## near-interface Si dangling bond backed by three Si, HfO2 on Si(001), 0.6 Å into the Si from interface 1, the upper (001) face of Si against HfO2, total charge 0, reaction: Si-H + HF → Si-F + H2
r2SCAN+rVV10 + transition-state theory with a kT/h prefactor results
remark: one path at one site in one model; not checked against measurements
log10(k_f/s⁻¹) with zero-point energy correction at 125 °C: -1.0
log10(k_f/s⁻¹) with zero-point energy correction at 400 °C: 4.9
log10(k_reverse [s⁻¹]) at 125 °C, incl. ZPE: -7.1
log10(k_reverse [s⁻¹]) at 400 °C, incl. ZPE: 1.3

## regular Ga-O bond near the interface of amorphous SiO2 on β-Ga2O3(-201), 0.0 Å into the β-Ga2O3 from interface 1, total charge 0, reaction: Ga-O + HF → Ga-F + H-O
r2SCAN+rVV10 + transition-state theory with a kT/h prefactor results
remark: one path at one site in one model; a route with other bond changes is lower; may include a change elsewhere in the stack; not checked against measurements
log10(k_f/s⁻¹) with zero-point energy correction at 125 °C: 0.2
log10(k_f/s⁻¹) with zero-point energy correction at 400 °C: 5.6
log10(k_reverse [s⁻¹]) at 125 °C, incl. ZPE: 1.8
log10(k_reverse [s⁻¹]) at 400 °C, incl. ZPE: 6.6

## regular Si-O bond near the interface of SiO2 on Ge(001), 1.8 Å into the amorphous SiO2 from interface 1, total charge 0, reaction: Si-O + H2 → Si-H + H-O
RPBE + transition-state theory with a kT/h prefactor results
remark: one path at one site in one model; may include a change elsewhere in the stack; not checked against measurements
log10(k_f/s⁻¹) with zero-point energy correction at 125 °C: -18.4
log10(k_f/s⁻¹) with zero-point energy correction at 400 °C: -5.4
log10(k_reverse [s⁻¹]) at 125 °C, incl. ZPE: 0.0
log10(k_reverse [s⁻¹]) at 400 °C, incl. ZPE: 5.5

## O dangling bond singly back-bonded to Ge near the interface of GeO2 on an Ge(110) substrate, 1.8 Å into the amorphous GeO2 from interface 1, total charge 0, reaction: O-H → bare O + H in a nearby bond
HSE06 + transition-state theory with a kT/h prefactor results
remark: one path at one site in one model; not checked against measurements
log10(k_f/s⁻¹) with zero-point energy correction at 125 °C: -23.9
log10(k_f/s⁻¹) with zero-point energy correction at 400 °C: -8.6

## O vacancy close to the interface of a HfO2/SiO2 gate stack on Si0.75Ge0.25(001) biaxially strained to match Si, 1.2 Å into the amorphous SiO2 from interface 1, the upper (001) face of Si0.75Ge0.25 against SiO2, total charge 0, reaction: Si-Si + H2O → Si-OH + H-Si
RPBE + transition-state theory with a kT/h prefactor results
remark: one path at one site in one model; may include a change elsewhere in the stack; not checked against measurements
log10(k_f/s⁻¹) with zero-point energy correction at 125 °C: 0.3
log10(k_f/s⁻¹) with zero-point energy correction at 400 °C: 5.7
log10(k_reverse [s⁻¹]) at 125 °C, incl. ZPE: -16.1
log10(k_reverse [s⁻¹]) at 400 °C, incl. ZPE: -4.0

## Si dangling bond (Si₂Ge back-bonds) near the interface of SiO2 with Si0.75Ge0.25(110) strained to the Si lattice, 0.8 Å into the Si0.75Ge0.25 from interface 2, total charge 0, reaction: Si-H → bare Si + H in a nearby bond
RPBE + transition-state theory with a kT/h prefactor results
remark: one path at one site in one model; more than one step, with one saddle converged; the same calculation in HSE06 missed its lab check
log10(k_f/s⁻¹) with zero-point energy correction at 125 °C: -16.8
log10(k_f/s⁻¹) with zero-point energy correction at 400 °C: -4.4

## threefold-coordinated Si atom bonded to two N and one O, close to the Si4O5N2/Si(001) interface, 1.9 Å into the amorphous Si4O5N2 from interface 1, total charge 0, reaction: Si-F + H2O → Si-OH + HF
HSE06 + transition-state theory with a kT/h prefactor results
remark: one path at one site in one model; not checked against measurements
log10(k_f/s⁻¹) with zero-point energy correction at 125 °C: -11.4
log10(k_f/s⁻¹) with zero-point energy correction at 400 °C: -1.3
log10(k_reverse [s⁻¹]) at 125 °C, incl. ZPE: -8.1
log10(k_reverse [s⁻¹]) at 400 °C, incl. ZPE: 0.7

## regular aluminum–oxygen bond near the interface of SiO2 on the polar faces of Al0.25Ga0.75N, 0.1 Å into the amorphous SiO2 from interface 1, the metal face, (0001), of Al0.25Ga0.75N against SiO2, total charge 0, reaction: Al-O + H2 → Al-H + H-O
r2SCAN+rVV10 + transition-state theory with a kT/h prefactor results
remark: one path at one site in one model; the reactants have a lower arrangement; not checked against measurements
log10(k_f/s⁻¹) with zero-point energy correction at 125 °C: 5.7
log10(k_f/s⁻¹) with zero-point energy correction at 400 °C: 8.9

## near-interface oxygen vacancy in the a-Al2O3/SnO(001) stack, 7.6 Å into the SnO from interface 1, total charge +1, reaction: H in the O vacancy → the vacancy + H on a nearby anion
r2SCAN+rVV10 + transition-state theory with a kT/h prefactor results
remark: one path at one site in one model; not checked against measurements
log10(k_f/s⁻¹) with zero-point energy correction at 125 °C: -8.4
log10(k_f/s⁻¹) with zero-point energy correction at 400 °C: 0.5
log10(k_reverse [s⁻¹]) at 125 °C, incl. ZPE: 7.8
log10(k_reverse [s⁻¹]) at 400 °C, incl. ZPE: 10.1

## near-interface Si dangling bond (back bonds: 2 Si, 1 O) in HfSiO4 on Si(001), 0.7 Å into the Si from interface 1, the upper (001) face of Si against HfSiO4, total charge +1, reaction: Si-H + H on an anion → bare Si + H2
HSE06 + transition-state theory with a kT/h prefactor results
remark: one path at one site in one model; the reactants have a lower arrangement; this method missed its lab check
log10(k_f/s⁻¹) with zero-point energy correction at 125 °C: 6.1
log10(k_f/s⁻¹) with zero-point energy correction at 400 °C: 9.1

## regular Si-O bond near the interface of SiO2 on relaxed Si0.25Ge0.75(001), 2.1 Å into the amorphous SiO2 from interface 1, total charge 0, reaction: among the atoms of Si-O + H2, a step that breaks Si-O and H-H and forms Si-H and O-H
RPBE + transition-state theory with a kT/h prefactor results
remark: one path at one site in one model; a more direct path may be much lower; not checked against measurements
log10(k_f/s⁻¹) with zero-point energy correction at 125 °C: -26.8
log10(k_f/s⁻¹) with zero-point energy correction at 400 °C: -10.3
log10(k_reverse [s⁻¹]) at 125 °C, incl. ZPE: -1.5
log10(k_reverse [s⁻¹]) at 400 °C, incl. ZPE: 4.6

## an O dangling bond (backed by two Hf) near the interface of amorphous HfO2 on monolayer MoS2, 1.2 Å into the amorphous HfO2 from interface 1, total charge 0, reaction: O-H + H′2 → O-H′ + HH′
r2SCAN+rVV10 + transition-state theory with a kT/h prefactor results
remark: one path at one site in one model; not checked against measurements
log10(k_f/s⁻¹) with zero-point energy correction at 125 °C: -0.5
log10(k_f/s⁻¹) with zero-point energy correction at 400 °C: 5.2
log10(k_reverse [s⁻¹]) at 125 °C, incl. ZPE: -0.5
log10(k_reverse [s⁻¹]) at 400 °C, incl. ZPE: 5.2

## C dangling bond back-bonded to three C atoms near the SiO2/diamond(111) interface, 0.7 Å into the diamond from interface 1, total charge 0, reaction: C• + H2 → C-H + H
RPBE + transition-state theory with a kT/h prefactor results
remark: one path at one site in one model; not checked against measurements
log10(k_f/s⁻¹) with zero-point energy correction at 125 °C: 6.2
log10(k_f/s⁻¹) with zero-point energy correction at 400 °C: 9.2
log10(k_reverse [s⁻¹]) at 125 °C, incl. ZPE: 8.6
log10(k_reverse [s⁻¹]) at 400 °C, incl. ZPE: 10.6

## O vacancy close to the Al0.25Ga0.75N(0001)/Al2O3 interface, 1.7 Å into the amorphous Al2O3 from interface 2, the N face, (000-1), of Al0.25Ga0.75N against Al2O3, total charge +1, reaction: H in the O vacancy → the vacancy + H on a nearby anion
HSE06 + transition-state theory with a kT/h prefactor results
remark: one path at one site in one model; a higher saddle may be missing; not checked against measurements
log10(k_f/s⁻¹) with zero-point energy correction at 125 °C: -27.8
log10(k_f/s⁻¹) with zero-point energy correction at 400 °C: -11.0

## O vacancy near the interface of a SiO2 layer on the polar faces of GaN, 6.1 Å into the amorphous SiO2 from interface 1, the Ga face, (0001), of GaN against SiO2, total charge +1, reaction: Si-H-Si → Si-Si + H on a nearby anion
HSE06 + transition-state theory with a kT/h prefactor results
remark: one path at one site in one model; more than one step, with one saddle converged; not checked against measurements
log10(k_f/s⁻¹) with zero-point energy correction at 125 °C: -11.5
log10(k_f/s⁻¹) with zero-point energy correction at 400 °C: -1.3

## regular O atom near the interface of amorphous SiO2 on rutile SnO2(101), 0.3 Å into the rutile SnO2 from interface 1, total charge +1, reaction: O-H → H on another O, sought towards the channel's middle
HISS + transition-state theory with a kT/h prefactor results
remark: one path at one site in one model; the reactants have a lower arrangement; not checked against measurements
log10(k_f/s⁻¹) with zero-point energy correction at 125 °C: 9.2
log10(k_f/s⁻¹) with zero-point energy correction at 400 °C: 11.0

## an O vacancy near the interface of amorphous Al2O3 on amorphous SiO2, 0.5 Å into the amorphous Al2O3 from interface 2, total charge +1, reaction: H in the O vacancy → the vacancy + H on a nearby anion
r2SCAN + transition-state theory with a kT/h prefactor results
remark: one path at one site in one model; not checked against measurements
log10(k_f/s⁻¹) with zero-point energy correction at 125 °C: -16.3
log10(k_f/s⁻¹) with zero-point energy correction at 400 °C: -4.1
log10(k_reverse [s⁻¹]) at 125 °C, incl. ZPE: -0.4
log10(k_reverse [s⁻¹]) at 400 °C, incl. ZPE: 5.3

## undercoordinated Si atom with three O neighbours near the interface in model 2 of SiO2 on Si(111), 1.2 Å into the amorphous SiO2 from interface 1, total charge 0, reaction: Si• + H2 → Si-H + H
LC-ωPBE + transition-state theory with a kT/h prefactor results
remark: one path at one site in one model; the same calculation in HSE06 missed its lab check
log10(k_f/s⁻¹) with zero-point energy correction at 125 °C: 8.4
log10(k_f/s⁻¹) with zero-point energy correction at 400 °C: 10.5
log10(k_reverse [s⁻¹]) at 125 °C, incl. ZPE: 10.4
log10(k_reverse [s⁻¹]) at 400 °C, incl. ZPE: 11.7

## a Ge dangling bond (backed by three Ge) near the interface of Al2O3 on Ge(001), 0.6 Å into the Ge from interface 2, the lower (001) face of Ge against Al2O3, total charge 0, reaction: among the atoms of Ge• + HCl, a step that breaks O-Al, Al-Cl, O-H and Al-Cl and forms Ge-Cl, Ge-H and Al-O
LC-ωPBE + transition-state theory with a kT/h prefactor results
remark: one path at one site in one model; a more direct path may be much lower; not checked against measurements
log10(k_f/s⁻¹) with zero-point energy correction at 125 °C: -20.5
log10(k_f/s⁻¹) with zero-point energy correction at 400 °C: -6.6
log10(k_reverse [s⁻¹]) at 125 °C, incl. ZPE: 4.6
log10(k_reverse [s⁻¹]) at 400 °C, incl. ZPE: 8.3

## an O vacancy near the interface of Al2O3 on GaN(0001), 1.1 Å into the amorphous Al2O3 from interface 1, the Ga face, (0001), of GaN against Al2O3, total charge +2, reaction: H in the O vacancy + H on a nearby anion → the vacancy + H2
r2SCAN + transition-state theory with a kT/h prefactor results
remark: one path at one site in one model; not checked against measurements
log10(k_f/s⁻¹) with zero-point energy correction at 125 °C: 7.4
log10(k_f/s⁻¹) with zero-point energy correction at 400 °C: 9.9
log10(k_reverse [s⁻¹]) at 125 °C, incl. ZPE: 7.9
log10(k_reverse [s⁻¹]) at 400 °C, incl. ZPE: 10.2

## an O dangling bond (backed by one Al) near the interface of amorphous Al2O3 on monolayer WSe2, 1.1 Å into the amorphous Al2O3 from interface 2, total charge 0, reaction: O-H → bare O + H on a nearby anion
RPBE + transition-state theory with a kT/h prefactor results
remark: one path at one site in one model; not checked against measurements
log10(k_f/s⁻¹) with zero-point energy correction at 125 °C: 4.0
log10(k_f/s⁻¹) with zero-point energy correction at 400 °C: 7.9

## O vacancy in the near-interface region of the SiO2/4H-SiC stack with polar interfaces, model 3, 0.6 Å into the amorphous SiO2 from interface 2, the C face, (000-1), of 4H-SiC against SiO2, total charge 0, reaction: Si-C + H2 → Si-H + H-C
RPBE + transition-state theory with a kT/h prefactor results
remark: one path at one site in one model; may include a change elsewhere in the stack; not checked against measurements
log10(k_f/s⁻¹) with zero-point energy correction at 125 °C: -22.5
log10(k_f/s⁻¹) with zero-point energy correction at 400 °C: -7.8
log10(k_reverse [s⁻¹]) at 125 °C, incl. ZPE: -12.8
log10(k_reverse [s⁻¹]) at 400 °C, incl. ZPE: -2.1

## regular Si-O bonding site near the all-amorphous interface of HfO2 on SiO2, 1.3 Å into the amorphous SiO2 from interface 1, total charge 0, reaction: among the atoms of Si-O + NH3, a step that breaks Hf-O, Hf-O, Si-O, Si-N and N-H and forms Si-N and O-H
HSE06 + transition-state theory with a kT/h prefactor results
remark: one path at one site in one model; a more direct path may be much lower; may include a change elsewhere in the stack; not checked against measurements
log10(k_f/s⁻¹) with zero-point energy correction at 125 °C: -4.1
log10(k_f/s⁻¹) with zero-point energy correction at 400 °C: 3.1
log10(k_reverse [s⁻¹]) at 125 °C, incl. ZPE: 0.6
log10(k_reverse [s⁻¹]) at 400 °C, incl. ZPE: 5.8

## a Si dangling bond (backed by one Ge, one O and one Si) near the interface of HfO2/SiO2 on Si0.5Ge0.5(001) strained to Si, 0.4 Å into the Si0.5Ge0.5 from interface 4, the lower (001) face of Si0.5Ge0.5 against SiO2, total charge 0, reaction: Si• + H2O → Si-OH + H
RPBE + transition-state theory with a kT/h prefactor results
remark: one path at one site in one model; the released atom ends up bonded, not free; more than one step, with one saddle converged; not checked against measurements
log10(k_f/s⁻¹) with zero-point energy correction at 125 °C: 0.2
log10(k_f/s⁻¹) with zero-point energy correction at 400 °C: 5.7
log10(k_reverse [s⁻¹]) at 125 °C, incl. ZPE: -2.3
log10(k_reverse [s⁻¹]) at 400 °C, incl. ZPE: 4.1